Calculated properties

According to rSCAN, Zr2Ti4NbN7 [R-3m] (at 6 GPa) has a volume of 10 Å³ per atom.
According to DFT (PBE), ordered Mg₀.₅Zn₀.₅SnO₃ [R3] has an electron effective mass of 0.23 electron masses.